DFT results

According to LAK ΔSCF on r2SCAN geometries, the nearest metal to an H on metal at an O vacancy holding two H (charge +2) in amorphous Ga-Zn oxide (Ga:Zn = 5:1) (remark: not checked against measurements; a learned potential made the glass) has a 1σ spread of the Ga 2p core-level binding-energy shift over 8 sites where that atom is Ga of 0.24 eV.
According to HSE06 ΔSCF on r2SCAN geometries, a metal with a share of the trapped electrons at an O vacancy holding one H (charge -1; with two electrons trapped on metals) in amorphous multicomponent oxide with In, Ga and Zn cations in a mole ratio of 3:1:2 (remark: not checked against measurements; a learned potential made the glass; most sites may ionize in a larger cell; some sites aren't minima in HSE06; most sites are probably less stable than at charge +1) has a 1σ spread of the Ga 2p core-level binding-energy shift over 6 sites where that atom is Ga of 0.20 eV.
At the HSE06 ΔSCF on r2SCAN geometries level, the nearest metal to an H on metal at an O vacancy holding two H (charge +2) in amorphous In-Ga oxide (In:Ga = 1:2) (remark: not checked against measurements; a learned potential made the glass; some sites aren't minima in HSE06; some sites include a lasting rearrangement of the glass) shows a 1σ spread of the Ga 2p core-level binding-energy shift over 8 sites where that atom is Ga of 0.23 eV.
According to HSE06 ΔSCF on r2SCAN geometries, the metal atom (of those within 4 Å) whose 1s level changes most at interstitial H (charge +1) in amorphous In-Ga-O with In:Ga = 2:1 (remark: not checked against measurements; a learned potential made the glass; some sites include a lasting rearrangement of the glass) has a 1σ spread of the Ga 2p core-level binding-energy shift over 14 sites where that atom is Ga of 0.17 eV and a 1σ spread of the In 3d core-level binding-energy shift over 19 sites where that atom is In of 0.26 eV.
At the HSE06 ΔSCF on r2SCAN geometries level, the nearest metal to an H on metal at an O vacancy holding one H (charge +1) in amorphous multicomponent oxide with In, Ga and Zn cations in a mole ratio of 3:2:1 (remark: not checked against measurements; a learned potential made the glass; some sites include a lasting rearrangement of the glass) shows a 1σ spread of the Ga 2p core-level binding-energy shift over 13 sites where that atom is Ga of 0.30 eV and a 1σ spread of the In 3d core-level binding-energy shift over 10 sites where that atom is In of 0.30 eV.
At the HSE06 ΔSCF on r2SCAN geometries level, the metal atom (of those within 4 Å) whose 1s level changes most at interstitial H (charge +1) in amorphous multicomponent oxide with In, Ga and Zn cations in a mole ratio of 4:1:1 (remark: not checked against measurements; a learned potential made the glass; some sites aren't minima in HSE06; some sites include a lasting rearrangement of the glass) shows a 1σ spread of the Ga 2p core-level binding-energy shift over 4 sites where that atom is Ga of 0.50 eV and a 1σ spread of the In 3d core-level binding-energy shift over 22 sites where that atom is In of 0.29 eV.
According to LAK ΔSCF on r2SCAN geometries, the metal atom (of those within 4 Å) whose 1s level changes most at an O vacancy (charge +2) in InGaZnO4 (amorphous, quench rate = 3 K/ps) (remark: not checked against measurements; a learned potential made the glass; some sites aren't minima in HSE06; most sites include a lasting rearrangement of the glass) has a 1σ spread of the Ga 2p core-level binding-energy shift over 11 sites where that atom is Ga of 0.54 eV.
At the LAK ΔSCF on r2SCAN geometries level, the nearest metal to an H on metal at an O vacancy holding two H (charge +2) in amorphous multicomponent oxide with In, Ga and Zn cations in a mole ratio of 1:3:6 (remark: not checked against measurements; a learned potential made the glass; some sites aren't minima in HSE06; some sites include a lasting rearrangement of the glass) shows a 1σ spread of the Ga 2p core-level binding-energy shift over 6 sites where that atom is Ga of 0.21 eV.